First-principles data

We ran r2SCAN+rVV10 on orthorhombic Sc3BO6 [Cmc21] and found that its maximum acousto-optical figure of merit n⁶p²/(ρv³) for longitudinal sound waves is 0.42 10⁻¹⁵ s³/kg, its highest value of the Brillouin figure n⁷p²/(ρv) is 42.7 10⁻⁹ m² s/kg, its orientation-averaged dn/dp is 0.45 10⁻³ per GPa and its maximum stress-optic constant C is 3.62 per TPa.

We ran r2SCAN+rVV10 on tetragonal ordered Mg0.5Zn0.5S [P-4m2] and found that its maximum acousto-optical figure of merit n⁶p²/(ρv³) for longitudinal sound waves is 0.65 10⁻¹⁵ s³/kg, its highest value of the Brillouin figure n⁷p²/(ρv) is 52.0 10⁻⁹ m² s/kg, its orientation-averaged dn/dp is 1.17 10⁻³ per GPa and its maximum stress-optic constant C is 14.21 per TPa.

We ran r2SCAN+rVV10 on tetragonal LaVO4 [I41/amd] and found that its maximum acousto-optical figure of merit n⁶p²/(ρv³) for longitudinal sound waves is 5.78 10⁻¹⁵ s³/kg, its highest value of the Brillouin figure n⁷p²/(ρv) is 307 10⁻⁹ m² s/kg, its orientation-averaged dn/dp is 4.39 10⁻³ per GPa and its maximum stress-optic constant C is 50.52 per TPa.

When wurtzite-stannite copper cadmium germanium sulfide is calculated with r2SCAN+rVV10, the maximum acousto-optical figure of merit n⁶p²/(ρv³) for longitudinal sound waves is 28.83 10⁻¹⁵ s³/kg, the highest value of the Brillouin figure n⁷p²/(ρv) is 110 10⁻⁹ m² s/kg, the orientation-averaged dn/dp is -8.40 10⁻³ per GPa and the maximum stress-optic constant C is 37.25 per TPa.

We ran r2SCAN+rVV10 on monoclinic calcium bismuth oxide CaBi4O9 [P2/c] and found that its maximum acousto-optical figure of merit n⁶p²/(ρv³) for longitudinal sound waves is 10.72 10⁻¹⁵ s³/kg, its highest value of the Brillouin figure n⁷p²/(ρv) is 434.2 10⁻⁹ m² s/kg, its orientation-averaged dn/dp is 2.87 10⁻³ per GPa and its maximum stress-optic constant C is 8.00 per TPa.

When cubic copper indium sulfide CuIn5S8 [F-43m] is calculated with r2SCAN+rVV10, the maximum acousto-optical figure of merit n⁶p²/(ρv³) for longitudinal sound waves is 11.00 10⁻¹⁵ s³/kg, the highest value of the Brillouin figure n⁷p²/(ρv) is 225.4 10⁻⁹ m² s/kg, the orientation-averaged dn/dp is -10.24 10⁻³ per GPa and the maximum stress-optic constant C is 13.68 per TPa.

When tetragonal CuBS2 [I-42d] is calculated with r2SCAN+rVV10, the maximum acousto-optical figure of merit n⁶p²/(ρv³) for longitudinal sound waves is 4.83 10⁻¹⁵ s³/kg, the highest value of the Brillouin figure n⁷p²/(ρv) is 633.8 10⁻⁹ m² s/kg, the orientation-averaged dn/dp is 3.09 10⁻³ per GPa and the maximum stress-optic constant C is 18.8 per TPa.

We ran DFT-r2SCAN on orthorhombic Sr3GeO [Pnma] and found that its maximum acousto-optical figure of merit n⁶p²/(ρv³) for longitudinal sound waves is 87.50 10⁻¹⁵ s³/kg, its highest value of the Brillouin figure n⁷p²/(ρv) is 5728 10⁻⁹ m² s/kg, its orientation-averaged dn/dp is 18.81 10⁻³ per GPa and its maximum stress-optic constant C is 44.27 per TPa.

When antipolar orthorhombic zirconium(IV) oxide is calculated with r2SCAN+rVV10, the maximum acousto-optical figure of merit n⁶p²/(ρv³) for longitudinal sound waves is 0.44 10⁻¹⁵ s³/kg, the highest value of the Brillouin figure n⁷p²/(ρv) is 39.2 10⁻⁹ m² s/kg, the orientation-averaged dn/dp is -0.13 10⁻³ per GPa and the maximum stress-optic constant C is 4.38 per TPa.

We ran r2SCAN+rVV10 on monoclinic CdAg2SiTeS3 [Cm] and found that its maximum acousto-optical figure of merit n⁶p²/(ρv³) for longitudinal sound waves is 25.49 10⁻¹⁵ s³/kg, its highest value of the Brillouin figure n⁷p²/(ρv) is 838 10⁻⁹ m² s/kg, its orientation-averaged dn/dp is 10.19 10⁻³ per GPa and its maximum stress-optic constant C is 56.2 per TPa.

When cubic ordered Mg0.25Cd0.75S [P-43m] is calculated with r2SCAN+rVV10, the maximum acousto-optical figure of merit n⁶p²/(ρv³) for longitudinal sound waves is 3.44 10⁻¹⁵ s³/kg, the highest value of the Brillouin figure n⁷p²/(ρv) is 49.5 10⁻⁹ m² s/kg, the orientation-averaged dn/dp is -0.52 10⁻³ per GPa and the maximum stress-optic constant C is 29.8 per TPa.

When orthorhombic Mg2PN3 [Cmc21] is calculated with r2SCAN+rVV10, the maximum acousto-optical figure of merit n⁶p²/(ρv³) for longitudinal sound waves is 0.66 10⁻¹⁵ s³/kg, the highest value of the Brillouin figure n⁷p²/(ρv) is 10.0 10⁻⁹ m² s/kg, the orientation-averaged dn/dp is -1.52 10⁻³ per GPa and the maximum stress-optic constant C is 3.56 per TPa.